DFT results

## *MoOF4 → *MoF4 + *O on Mo(110) predosed with fluorine to 10.7 atoms nm⁻², 1.12 nm² cell
optB88-vdW//rev-vdW-DF2 results
remark: the same calculation in rev-vdW-DF2 missed its lab check on clean surfaces' barriers; the layer rearranges into a higher form than its reference, and a lower one may exist; an adsorbed state may be short-lived; the layer has a lower arrangement that the search missed; the barrier may be far too high, as the top wasn't joined to the reactant; no saddle, as the path falls straight to the products
E_max(proposed path) − E(adsorbed reactant): 0.43 eV

## the reaction Si2H6* → SiH3SiH2* + H* on Co/Si-terminated CoSi(100) precovered with 1.3 iPr-amd per nm², 1.56 nm² cell, iPr-amd: N,N'-diisopropylacetamidinate
RPBE//rev-vdW-DF2 results
remark: the clean surface's cell may differ in width
ΔΔE_TS (covered − clean, each vs. gas phase): 0.79 eV

## near-interface V_O–F defect in the m-HfO2(001)/a-SiO2 stack, 6.2 Å into the amorphous SiO2 from interface 1
HISS results
remark: one site in one model; shallow levels aren't counted
thermodynamically stable charge state at EF = E_VBM of monoclinic HfO2: 1 e
stable charge state for a Fermi level at the conduction band bottom of monoclinic HfO2: -1 e

## chlorinated monoclinic HfO2(-111) with 2.3 terminal and 6.9 bridging Cl per nm², recoil ejection of O from the surface, kick 25° from the outward normal at a random open azimuth to the O atom, which has 3 O-Hf bonds to the surface and lies 2.20 Å below the highest atom, 1.31 nm² cell at 0 K
r2SCAN molecular dynamics results
remark: not checked against measurements
estimated outward translational energy of the desorbed O atom after a recoil of 11.75 eV: 0.61 eV
estimated outward translational energy of the desorbed O atom after a recoil of 14.59 eV: 3.59 eV

## non-polar orthorhombic (Pbcn) HfO2 with Sc on 9.38% of the cation sites and V on 9.38% of the cation sites, stress-free, one quasi-random Hf26Sc3V3O64 cell
PBEsol results
remark: not checked against measurements
pseudocubic lattice parameter, shortest axis: 4.861 angstrom
length of the middle pseudocubic axis: 5.153 angstrom
longest pseudocubic lattice parameter: 5.690 angstrom

## α-cristobalite SiO2(101) with a surface NH2 density of 4.9 nm⁻², etch step (*O)3Si(NH2) + H2O(g) → (*O)3Si(OH) + NH3(g) (H2O replacing NH2), 1.63 nm² cell
HSE06-D3(BJ)//r2SCAN+rVV10 with a ωB97M-V cluster correction results
remark: r2SCAN+rVV10 missed its lab check on barriers; the surface is metastable, as it has a lower form
energy barrier from the adsorbed reactants to the transition state: 1.54 eV
energy of the transition state with respect to the infinitely separated reactants: 1.01 eV
reverse barrier height measured from the adsorbed product state: 1.60 eV

## (0001)-oriented beta-Si3N4 with surface concentrations of 6.0 NH2/nm2 and 6.0 NH/nm2, reaction N-Si(NCO)3* + NH3 → N-Si(NCO)2(NH2)* + HNCO (co-reactant's ligand exchange; following N-H* + Si(NCO)4 → N-Si(NCO)3* + HNCO; the grafted Si is bonded to one NH of the surface), 1.50 nm² cell
rev-vdW-DF2//r2SCAN+rVV10 results
remark: r2SCAN+rVV10 missed its lab check on barriers; a higher saddle may lie on the way
Ea (from the adsorbed state): 0.47 eV
barrier height measured from the separated reactants: 0.16 eV

## V_O near the a-La2O3/a-SiO2 interface, 5.9 Å into the amorphous SiO2 from interface 1, total charge 0, reaction: Si-Si + H2 → Si-H + H-Si
RPBE + transition-state theory with a kT/h prefactor results
remark: one path at one site in one model; not checked against measurements
log10 of the zero-point-energy-corrected forward reaction frequency in Hz (s⁻¹) at 125 °C: -13.9
log10 of the zero-point-energy-corrected forward reaction frequency in Hz (s⁻¹) at 400 °C: -2.7
log10 of the backward rate constant in s⁻¹, including ZPE correction, at 125 °C: -17.4
log10 of the backward rate constant in s⁻¹, including ZPE correction, at 400 °C: -4.8